Simulation summary

Calculations on HfZrB4 [Immm, orthorhombic] with r2SCAN yield a 5d-projected electron count per Hf site in the occupied bands of 3.0, a mean energy of the filled hafnium 5d states measured from the Fermi level of -4.12 eV, a 4d-projected electron count per Zr site in the occupied bands of 3.0, a mean energy of the filled zirconium 4d states measured from the Fermi level of -3.91 eV, a 2p-projected electron count per B site in the occupied bands of 2.5 and a mean energy of the filled boron 2p states measured from the Fermi level of -5.10 eV. With r²SCAN+rVV10, we obtain for TlBaSBr [R3m] an electron effective mass m* of 0.74 m_e. Calculations on Y4NiAl12 [Im-3m] with r2SCAN yield a minimum Ni–Al interatomic distance of 2.42 Å, an Al–Al nearest-neighbor distance of 2.84 Å and a minimum Y–Al interatomic distance of 3.03 Å. With r2SCAN, we obtain for BaGaThN3 [P21/m] an E_above_hull of 80 meV/atom, a cohesive energy E_c of 5.28 eV/atom, a D_calc of 7.04 g cm⁻³ and an E_form (SOC) of -1.088 eV/atom.